First-principles data

According to PET-MAD-S 1.6 (machine-learned potential), neutral H in an interstitial position in MoNbTi6C4 (R3m, #160) (24-atom cell, from the pure elements) has a defect formation energy of -0.80 eV.

At the DFT (PBEsol) level, a neutral vacant Ti site (site 2 of 3) in ordered Zr1.5Ti1.5TaSi4 (Pm, #6) (32-atom cell, from the pure elements) shows a defect formation energy of 2.95 eV.

At the WC level, a neutral vacant Si site (next to 3 Zn) in ZnAuLa2Si2 (P-6m2, #187) (24-atom cell, from the pure elements) (remark: doubtful: it includes the strain energy of another functional's geometry) shows a defect formation energy of 2.70 eV.

At the HSE06 hybrid DFT level, a neutral vacant Rh site in AlRh2Sc3 (P4/mmm, #123) (24-atom cell, from the pure elements) (remark: doubtful: it includes the strain energy of another functional's geometry) shows a defect formation energy of 3.04 eV.

According to DFT (PBEsol), a neutral Ca vacancy (next to 6 Ba and 6 Ca) in Ba4Ca5 (I4/mmm) (27-atom cell, Ca-rich) has a defect formation energy of 0.97 eV.

At the DFT (PBEsol) level, neutral antisite Zn on the Te sublattice (site 6 of 7) in Zn6HgTe7 (P1, #1) (28-atom cell, from the pure elements) shows a defect formation energy of 3.35 eV.

According to HSE06 hybrid DFT, a neutral C interstitial in Al2V5C3 (R-3m, #166) (40-atom cell, from the pure elements) (remark: doubtful: it includes the strain energy of another functional's geometry) has a defect formation energy of 1.99 eV.

At the MACE-MPA-0 (machine-learned potential) level, a neutral Mn vacancy (14-fold site) in Mn6BGe2 (P-62m) (27-atom cell, from the pure elements) shows a defect formation energy of 1.83 eV.

According to MACE-MPA-0 (machine-learned potential), a neutral vacant W site (next to 2 Se, 4 Te and 2 W) in a sheet of ordered WSe0.5Te1.5 (36-atom cell, from the pure elements) has a defect formation energy of 1.75 eV.

According to r2SCAN meta-GGA, a neutral vacant Pt site in InPt3 (P6_3/mmc, #194) (24-atom cell, In-rich) has a defect formation energy of 0.29 eV.

According to r2SCAN meta-GGA, a neutral Co interstitial in Au2Co3Ta2 (R-3m, #166) (28-atom cell, from the pure elements) (remark: doubtful: the cells may be in different spin or electronic states, so their differences needn't come from the stated change) has a defect formation energy of -0.67 eV.

According to r2SCAN meta-GGA, neutral antisite Ge on the Co sublattice (14-fold site) in Co5FeGe3 (P6_3/mcm, #193) (36-atom cell, from the pure elements) (remark: doubtful: the cells may differ in a second way, such as a distortion that only some of them made, so their differences needn't come from the stated change) has a defect formation energy of -0.35 eV.

At the DFT (PBEsol) level, neutral antisite Rh on the Y sublattice in ZnRhY (P31m, #157) (27-atom cell, from the pure elements) shows a defect formation energy of 2.52 eV.

At the r2SCAN meta-GGA level, a neutral N vacancy (site 1 of 4) in YSc4AlN6 (C2/m) (36-atom cell, from the pure elements) shows a defect formation energy of 3.62 eV.

At the DFT (PBEsol) level, a neutral vacant Si site in Pd7YSi2 (I4/mmm, #139) (30-atom cell, from the pure elements) shows a defect formation energy of 3.10 eV.

At the DFT-LDA level, a neutral vacant S site (next to 3 Cd and 1 Zn) in ordered Cd0.6Zn0.4S0.4Te0.6 (Cm, #8) (30-atom cell, from the pure elements) (remark: doubtful: it includes the strain energy of another functional's geometry) shows a defect formation energy of 3.35 eV.